ferroelectric o-phase (Pca21) Hf0.5Zr0.5O2 (001) layer between two grounded Mo (110) contacts, 8 cation planes thick, ordered alloy, bcc Mo strained to fit the film, abrupt single-domain model, polarization counted from cubic fluorite, with Hf in place of all the outermost cations at its top interface, at the bottom electrode; r2SCAN+rVV10 (remark: this method missed its lab check; includes any change in the interface's bonding); ΔΦB for electrons (P away from electrode − P toward electrode) -0.07 eV; effective interfacial screening length -0.006 angstrom
ferroelectric o-phase (Pca21) ZrO2 (111) layer between two grounded Ru (0001) contacts, 6 cation planes thick, hcp Ru strained to fit the film, abrupt single-domain model, polarization counted from cubic fluorite, with 1/2 F added for each outermost cation at its top interface, at the top electrode; PBEsol on r2SCAN+rVV10 geometries (remark: the same calculation in r2SCAN+rVV10 missed its lab check; rough, as the potential in the film isn't linear; includes any change in the interface's bonding); ΔΦB for electrons (P away from electrode − P toward electrode) -0.22 eV
capacitor stack at 0 V (film: wurtzite Al0.86Sc0.14N (0001), both electrodes: Mo-terminated MoN (0001)), 8 cation planes thick, ordered alloy with zigzag chains of the rarer cation, NiAs-type MoN strained to fit the film, abrupt single-domain model; PBEsol with a finer k-mesh on r2SCAN+rVV10 geometries (remark: the same calculation in r2SCAN+rVV10 missed its lab check; includes any change in the interface's bonding); ΔΦB for electrons (P away from electrode − P toward electrode) -0.57 eV
ferroelectric o-phase (Pca21) Hf0.5Zr0.5O2 (001) layer between two grounded W (110) contacts, 8 cation planes thick, ordered alloy, bcc W strained to fit the film, abrupt single-domain model, polarization counted from cubic fluorite, with Mo in place of the metal of the electrode's first plane at its top interface, at the top electrode; PBEsol on r2SCAN+rVV10 geometries (remark: the same calculation in r2SCAN+rVV10 missed its lab check; includes any change in the interface's bonding); ΔΦB for electrons (P away from electrode − P toward electrode) 0.00 eV
wurtzite AlN(0001) capacitor with short-circuited Pt(111) electrodes, 8 cation planes thick, fcc Pt strained to fit the film, abrupt single-domain model, with 1/3 N removed and 1/3 O added for each outermost cation at its top interface, at the top electrode; LDA on r2SCAN+rVV10 geometries (remark: the same calculation in r2SCAN+rVV10 missed its lab check; an electrode reconstructed; includes any change in the interface's bonding); ΔΦB for electrons (P away from electrode − P toward electrode) 0.68 eV
polar orthorhombic Hf0.5Zr0.5O2(111) thin film (space group Pca2_1) with platinum (111) top and bottom electrodes shorted together, 6 cation planes thick, ordered alloy, fcc Pt strained to fit the film, abrupt single-domain model, polarization counted from cubic fluorite, with 1/2 O removed for each outermost cation at its top interface, at the top electrode; RPBE on r2SCAN+rVV10 geometries (remark: the same calculation in r2SCAN+rVV10 missed its lab check; an electrode reconstructed; includes any change in the interface's bonding); ΔΦB for electrons (P away from electrode − P toward electrode) -0.07 eV
short-circuited IrO2(101)/ZnO(0001)/IrO2(101) capacitor with a wurtzite film and O-terminated electrodes, 8 cation planes thick, rutile IrO2 strained to fit the film, abrupt single-domain model; PBEsol on r2SCAN+rVV10 geometries (remark: the same calculation in r2SCAN+rVV10 missed its lab check; sensitive to spin; a band edge is near the Fermi level in r2SCAN+rVV10, so carriers may spill into the film; includes any change in the interface's bonding); ΔΦB for electrons (P away from electrode − P toward electrode) 0.59 eV
orthorhombic (Pca2_1) Hf0.5Zr0.5O2(001) ferroelectric capacitor with N-terminated MoN(0001) electrodes at zero bias, 8 cation planes thick, ordered alloy, NiAs-type MoN strained to fit the film, abrupt single-domain model, polarization counted from cubic fluorite; LDA on r2SCAN+rVV10 geometries (remark: the same calculation in r2SCAN+rVV10 missed its lab check; the electrode is strained by up to 8.1%; an electrode reconstructed; includes any change in the interface's bonding); ΔΦB for electrons (P away from electrode − P toward electrode) -0.66 eV
orthorhombic (Pca2_1) Hf0.5Zr0.5O2(001) ferroelectric capacitor with Ti-terminated TiN(111) electrodes at zero bias, 8 cation planes thick, ordered alloy, rock-salt TiN strained to fit the film, abrupt single-domain model, polarization counted from cubic fluorite, with Hf in place of all the outermost cations at its top interface, at the bottom electrode; TASK on r2SCAN+rVV10 geometries (remark: the same calculation in r2SCAN+rVV10 missed its lab check; includes any change in the interface's bonding); ΔΦB for electrons (P away from electrode − P toward electrode) 0.66 eV
orthorhombic (Pca2_1) Hf0.5Zr0.5O2(001) ferroelectric capacitor with O-terminated IrO2(100) electrodes at zero bias, 10 cation planes thick, ordered alloy, rutile IrO2 strained to fit the film, abrupt single-domain model, polarization counted from cubic fluorite; TASK on r2SCAN+rVV10 geometries (remark: the same calculation in r2SCAN+rVV10 missed its lab check; includes any change in the interface's bonding); ΔΦB for electrons (P away from electrode − P toward electrode) 2.21 eV
a shorted capacitor of wurtzite Al0.67Sc0.33N (0001) between Mo(110) electrodes, 8 cation planes thick, ordered alloy with zigzag chains of the rarer cation, bcc Mo strained to fit the film, abrupt single-domain model, with 1/3 H added for each outermost cation at its top interface, at the top electrode; LDA on r2SCAN+rVV10 geometries (remark: the same calculation in r2SCAN+rVV10 missed its lab check; includes any change in the interface's bonding); ΔΦB for electrons (P away from electrode − P toward electrode) -0.28 eV
ferroelectric o-phase (Pca21) HfO2 (001) layer between two grounded W (110) contacts, 8 cation planes thick, bcc W strained to fit the film, abrupt single-domain model, polarization counted from cubic fluorite, with 1/2 N added for each outermost cation at its top interface, at the bottom electrode; RPBE on r2SCAN+rVV10 geometries (remark: the same calculation in r2SCAN+rVV10 missed its lab check; includes any change in the interface's bonding); ΔΦB for electrons (P away from electrode − P toward electrode) -0.54 eV
orthorhombic (Pca2_1) ZrO2(001) ferroelectric capacitor with Ti-terminated TiN(111) electrodes at zero bias, 8 cation planes thick, rock-salt TiN strained to fit the film, abrupt single-domain model, polarization counted from cubic fluorite, with 1/2 O removed and 1/2 F added for each outermost cation at its top interface, at the bottom electrode; PBEsol with a finer k-mesh on r2SCAN+rVV10 geometries (remark: the same calculation in r2SCAN+rVV10 missed its lab check; a band edge is near the Fermi level in r2SCAN+rVV10, so carriers may spill into the film; electrons in the film probably pin an interface's barrier; includes any change in the interface's bonding); ΔΦB for electrons (P away from electrode − P toward electrode) 0.48 eV
t-BaTiO3(001) (space group P4mm) between VN(001) electrodes in short circuit, 16 cation planes thick, ending in TiO2 below and BaO above, rock-salt VN strained to fit the film, abrupt single-domain model, at the bottom electrode; RPBE on r2SCAN+rVV10 geometries (remark: the same calculation in r2SCAN+rVV10 missed its lab check; carriers spilled into the film in r2SCAN+rVV10, so barriers and fields reflect a pinned band edge, not the interface; includes any change in the interface's bonding); ΔΦB for electrons (P away from electrode − P toward electrode) -0.06 eV
shorted capacitor of polar (Pca21) Hf0.5Zr0.5O2 (001) on Ti-ended TiN(111) and under RuAl(110), 8 cation planes thick, ordered alloy, rock-salt TiN and CsCl-type RuAl strained to fit the film, abrupt single-domain model, polarization counted from cubic fluorite, at the top electrode; spin-polarized r2SCAN+rVV10 on geometries relaxed without spin (remark: the same calculation in r2SCAN+rVV10 missed its lab check; includes any change in the interface's bonding); ΔΦB for electrons (P away from electrode − P toward electrode) -0.31 eV
ferroelectric o-phase (Pca21) Hf0.5Zr0.5O2 (111) layer between two grounded Ru (0001) contacts, 6 cation planes thick, ordered alloy, hcp Ru strained to fit the film, abrupt single-domain model, polarization counted from cubic fluorite, with Ta in place of the metal of the electrode's first plane at its top interface, at the top electrode; PBEsol on r2SCAN+rVV10 geometries (remark: the same calculation in r2SCAN+rVV10 missed its lab check; an electrode reconstructed; includes any change in the interface's bonding); ΔΦB for electrons (P away from electrode − P toward electrode) 0.03 eV